Al(CH3)2Cl* → Al(CH3)Cl* + CH3* on Co(0001) / harmonic transition-state theory on r2SCAN+rVV10//rev-vdW-DF2 (remark: the same calculation in rev-vdW-DF2 missed its lab check on barriers; it probably has a faster way to split; only an estimate, as no saddle converged; a reactant or product has no intact minimum) / log10 of the backward rate constant in site⁻¹ s⁻¹ at 300 °C and unit coverages: -2.1
C2H6* ⟶ C2H5* + H* at the Al-terminated (110) facet of γ-phase TiAl / harmonic transition-state theory on r2SCAN+rVV10//rev-vdW-DF2 (remark: the same calculation in rev-vdW-DF2 missed its lab check on barriers; a lower minimum than the products' lies just after the saddle; the slab's lower magnetic state isn't used) / log10 of the backward rate constant in site⁻¹ s⁻¹ at 300 °C and unit coverages: 1.7